HISS+SOC predicts that a Ni_Nb center in 2H-NbS2 (1 out of 8) (remark: doubtful: the cells may differ in a second way, such as a distortion that only some of them made, so their differences needn't come from the stated change) has an average DOS within approximately ±0.4 eV of the Fermi level of 0.312 states/eV per atom.
r²SCAN gives Hf substituting for V (6-fold site) in V7Ni6 in R-3m (1 in 28) an average DOS within approximately ±0.4 eV of the Fermi level of 1.181 states/eV per atom.
HISS gives TcF2Cl2 in Cmmm an average DOS within approximately ±0.4 eV of the Fermi level of 0.334 states/eV per atom.
vdW-DF3-opt2 gives a W_Mo center (next to 12 Al) in TiMo2Al8 in Cm (1 out of 10) an average DOS within approximately ±0.4 eV of the Fermi level of 0.452 states/eV per atom.
HSE predicts that C substituting for P in BaV2P2 in I4/mmm (1 in 10) has an average DOS within approximately ±0.4 eV of the Fermi level of 0.451 states/eV per atom.
LDA gives a Sb_As center (site 2 of 2) in Ca8As5S in I-4 (1 out of 10) an average DOS within approximately ±0.4 eV of the Fermi level of 0.458 states/eV per atom.
HISS gives a Hf_Ta center (6-fold site) in ZrTa2 in P63/mmc (1 out of 24) an average DOS within approximately ±0.4 eV of the Fermi level of 1.396 states/eV per atom.
GGA-PBEsol predicts that Mo2GaC MAX phase in P63/mmc has an average DOS within approximately ±0.4 eV of the Fermi level of 0.582 states/eV per atom.
HISS gives a neutral V_Sr center in Sr2Pt3AgSn4 in P-4m2 (supercell size: 30 atoms) an average DOS within approximately ±0.4 eV of the Fermi level of 0.384 states/eV per atom.
LAK predicts that a neutral Sb_i center in Au5SiSb in P4/mmm (supercell size: 28 atoms) has an average DOS within approximately ±0.4 eV of the Fermi level of 0.305 states/eV per atom.
v2-sregTM predicts that a neutral V_Pt center in MgPtPdGe in F-43m (supercell size: 32 atoms) has an average DOS within approximately ±0.4 eV of the Fermi level of 0.438 states/eV per atom.
r²SCAN predicts that a neutral Sn_Ti center (site 3 of 3) in Ti5Ga2Sn in Fmmm (supercell size: 32 atoms) has an average DOS within approximately ±0.4 eV of the Fermi level of 1.037 states/eV per atom.